rev-vdW-DF2 on r²SCAN+rVV10 geometries run on one Rh atom on a free-standing 1H-MoSe2 sheet with a MoSe3 vacancy complex cut from the top side, three Se neighbours of the missing Mo being absent (remark: the same calculation in r2SCAN+rVV10 missed its lab check) finished: binding energy (at its deepest site, against the free atom, positive if bound) = 6.73 eV, energy relative to the free atom (at the transition state for passing through) = -5.88 eV, energy relative to an adatom on the pristine sheet (at its deepest site) = -3.73 eV, energy relative to an adatom on the pristine sheet (at the transition state for passing through) = -2.87 eV
HSE06 (partly with r²SCAN force constants) + T-matrix and Boltzmann transport run on wurtzite BeO, fluorine on the oxygen site, charge +1, no free-carrier scattering, 1e20 defects/cm³ (remark: the same calculation in r2SCAN missed its lab check on dopants that give free carriers; the defect's scattering is probably a little low) finished: lattice thermal conductivity at 300 K (perpendicular to c) = 251 W/(m K), lattice thermal conductivity at 300 K (along c) = 256 W/(m K)
r²SCAN+rVV10 run on hydroxyl-covered α-Al2O3(0001) surface bearing 15.3 bridging OH groups nm⁻², reaction O-AlMe2* + H2O → O-AlMe(OH)* + CH4 (co-reactant's ligand exchange; following O-H* + AlMe3 → O-AlMe2* + CH4; the grafted Al is bonded to one O and one OH of the surface), 1.37 nm² cell finished: Bader charge of the reacting Al atom at the transition state = 2.53 e, Bader charge of the reacting C atom at the transition state = -0.53 e, Bader charge of the reacting O atom at the transition state = -1.33 e, Bader charge of the reacting H atom at the transition state = 0.50 e
r²SCAN ΔSCF on r²SCAN+rVV10 geometries run on bare Si(100) slab with p(2×2) dimer buckling, C atom (bonded to 3 H and Al, and to Si of the surface) of intact adsorbed AlHMe2, coverage 0.85 per nm² (remark: not checked against measurements; at best metastable, as a reacted form is lower) finished: core-level C 1s binding-energy shift (relative to C bonded to 3 H and Al in gaseous AlHMe2) = 0.63 eV, initial-state part of the C 1s shift (relative to C bonded to 3 H and Al in gaseous AlHMe2) = 3.00 eV, final-state (screening) part of the C 1s shift (relative to C bonded to 3 H and Al in gaseous AlHMe2) = -2.37 eV
ωB97M-V//r²SCAN+rVV10 run on AlMe3 adsorbed on α-cristobalite SiO2(101) with 4.9 Si-H per nm², coverage 0.61 per nm², intact (remark: not checked against measurements; counts from the monomer, though the vapour can be largely dimers) finished: adsorption energy (negative if bound) = -0.63 eV
rev-vdW-DF2 run on CHNH on Ni-terminated δ-Ni2Si(100), axes b < a < c (remark: this method missed its lab check) finished: formation energy (against CH4(g), NH3(g) and H2(g)) = 1.20 eV
rev-vdW-DF2 run on the reaction NiCp(NO)* + H* → Ni(NO)* + CpH* on Ni/Si-terminated NiSi(111) (remark: this method puts whole depositions too far uphill) finished: reaction energy (each species adsorbed separately) = -0.19 eV
r²SCAN+rVV10//rev-vdW-DF2 run on the reaction SiH4* + Br* → SiH3* + HBr* on Si-terminated TaSi2(10-12) (remark: the same calculation in rev-vdW-DF2 missed its lab check; only an estimate, as no saddle converged) finished: activation barrier from the separately adsorbed reactants = 1.79 eV
r²SCAN + defect scattering theory run on Al3 Ni1 in Pnma, orthorhombic, aluminum vacancy, the 8d Al site (remark: not checked against measurements) finished: residual resistivity in the dilute limit (averaged over directions) = 20.3 μΩ cm per at.%, residual resistivity in the dilute limit (along a) = 20.4 μΩ cm per at.%, residual resistivity in the dilute limit (along b) = 16.6 μΩ cm per at.%, residual resistivity in the dilute limit (along c) = 23.9 μΩ cm per at.%
LAK on r²SCAN geometries run on amorphous In-Ga-Zn oxide (In:Ga:Zn = 1:3:6), O atom (bonded to 4 Zn; 3.04 Å from the defect) at an O vacancy holding two H (charge +2; as one H on metal and a hydroxyl; the missing O was bonded to 1 In, 1 Ga and 2 Zn; nearest metals Ga at 1.9 Å, Zn at 2.0 Å, Zn at 2.2 Å, In at 3.1 Å and Ga at 3.5 Å) (remark: such values missed their lab check; a learned potential made the glass) finished: quadrupole coupling C_Q of ¹⁷O = 1.67 MHz
LC-ωPBE-D3(BJ)/SMD//B3LYP-D4 run on the aqueous cleavage of the Si-O bond of SiF2-O in the ring SiF2O(SiH2O)2 (a cluster model of strained SiO2) by water, 3 further explicit waters, in pure water, associative path (remark: this method missed its lab check) finished: Gibbs energy of the product complex relative to the separated reactants (25 °C) = 0.3 kJ/mol
r²SCAN on r²SCAN+rVV10 geometries run on Mo(110) surface with a 1/2 ML (2×1) oxygen overlayer in threefold sites, surface Mo atom (bonded to O and 10 Mo, and to 2 C of the adsorbate; 1.1 Å below the adsorbate-free surface's top heavy atom; one of 2 alike) beside intact adsorbed 3-hexyne, coverage 0.89 per nm² (remark: a bond of the surface opens) finished: Bader charge of Mo (ground state) = 0.58 e, Bader charge of Mo (with the core hole, counting its charge) = 0.11 e, range of the initial-state Mo 3d5/2 shifts over the like atoms (highest less lowest) = 0.09 eV